DFT results

Formula  Symmetry  expt.  Theory  Result
Rh3Te8  No. 148  -  r2SCAN+rVV10  ρ_calc 8.19 g/cm^3; energy above the lowest-energy combination of other phases -19 meV atom⁻¹; cohesive energy Ec 3.82 eV/atom; D(EF) 0.30 per eV per atom
LaH3  Fm-3m  density 5.36 g/cm³ (face-centred cubic)  r2SCAN+rVV10  ρ_calc 5.50 g/cm^3; energy above the lowest-energy combination of other phases -32 meV atom⁻¹; cohesive energy Ec 3.51 eV/atom